Computed values

zinc-blende HfN (at a pressure of 5 GPa) was studied in DFT (PBE) (remark: doubtful), where its mean Fermi velocity equals 7.608 10⁵ m/s.

Within r2SCAN meta-GGA, 2H-Ag (remark: doubtful) is found to have a mean Fermi velocity of 13.34 10⁵ m/s.

Within MS2, α-Ta2C (remark: doubtful) is found to have a mean Fermi velocity of 4.255 10⁵ m/s.

Ag3Ni (P4/mmm) (under uniaxial strain of -1.5% in the [110] direction) was studied in LAK, where its mean Fermi velocity equals 6.065 10⁵ m/s.

Within LAK, CoNiSnSi (P4mm) is found to have a mean Fermi velocity of 3.634 10⁵ m/s.

Within WC, AlCu3 (Pmm2) (on the lattice of NiCu3) (remark: doubtful) is found to have a mean Fermi velocity of 8.090 10⁵ m/s.

NbTaAsP (Imm2) was studied in rSCAN (remark: doubtful), where its mean Fermi velocity equals 3.287 10⁵ m/s.

L11 CuNi was studied in DFT (PBEsol), where its mean Fermi velocity equals 3.557 10⁵ m/s, its largest spin moment on one atom equals 0.227 μB and its energy relative to the P4/mmm structure equals -37.67 meV/atom.

Within DFT (PBEsol), rock-salt AgF (Fm-3m) is found to have a mean Fermi velocity of 2.166 10⁵ m/s, an elastic constant C11 of 90.02 GPa, an elastic constant C12 of 72.06 GPa and an elastic constant C44 of -6.77 GPa.

hcp Ta was studied in r2SCAN meta-GGA (remark: doubtful), where its mean Fermi velocity equals 4.632 10⁵ m/s.

Within r2SCAN meta-GGA, SnIn (P6_3/mmc) (remark: doubtful) is found to have a mean Fermi velocity of 11.31 10⁵ m/s.

HfTiGe2 (Cmmm) (at a pressure of 5 GPa) was studied in r2SCAN meta-GGA (remark: doubtful), where its mean Fermi velocity equals 4.521 10⁵ m/s.

Sn2NS (P4/mmm) was studied in DFT-LDA (remark: doubtful), where its mean Fermi velocity equals 4.785 10⁵ m/s.

ZrN (P6_3/mmc) (relaxed from P63/mmc) was studied in DFT (PBE) (remark: doubtful), where its mean Fermi velocity equals 4.671 10⁵ m/s.

Within DFT (PBEsol), NiFeMn (Imm2) (ε_biax = +2.4% in the (001) plane) (remark: doubtful) is found to have a mean Fermi velocity of 2.188 10⁵ m/s, an energy relative to the unstrained cell of 20.30 meV/atom and a mean in-plane stress, positive in tension of 12.92 GPa.

Within DFT (PBEsol), IrRu (P-6m2) is found to have a mean Fermi velocity of 5.298 10⁵ m/s, a Drude plasma energy (mean over directions) of 8.143 eV, a Drude plasma energy (in the basal plane) of 8.184 eV, a Drude plasma energy (along c) of 8.060 eV, a resistivity times mean free path, ρλ (mean over directions) of 4.982 10⁻¹⁶ Ω m² and a resistivity times mean free path, ρλ (in the basal plane) of 5.114 10⁻¹⁶ Ω m².

Within rev-vdW-DF2, NbAl (Cmmm) (remark: doubtful) is found to have a mean Fermi velocity of 5.394 10⁵ m/s.

Within DFT (PBEsol), Mn2SSe (P3m1) (+1.6% biaxial strain in the (10-10) plane) (remark: not the ground state) is found to have a mean Fermi velocity of 1.697 10⁵ m/s, a largest spin moment on one atom of 4.229 μB, an energy relative to the unstrained cell of 1.837 meV/atom and a mean in-plane stress, positive in tension of 0.999 GPa.

Within DFT-LDA, CdAl (R-3m) (remark: doubtful) is found to have a mean Fermi velocity of 13.59 10⁵ m/s.

Within DFT (PBE), WC-type VN is found to have a mean Fermi velocity of 2.423 10⁵ m/s.

InS (P63mc) was studied in r2SCAN meta-GGA, where its mean Fermi velocity equals 4.068 10⁵ m/s and its energy relative to the Pnnm structure equals 306.2 meV/atom.

Within RPBE, BiHg2Cl (R3m) (remark: doubtful) is found to have a mean Fermi velocity of 3.132 10⁵ m/s.

NiAgPCl (R3m) was studied in DFT-LDA, where its mean Fermi velocity equals 2.381 10⁵ m/s.

ZnPtCd2 (P4/mmm) (ε_biax = -3.6% in the (001) plane) was studied in DFT (PBEsol) (remark: doubtful), where its mean Fermi velocity equals 9.465 10⁵ m/s and its energy relative to the unstrained cell equals 16.58 meV/atom.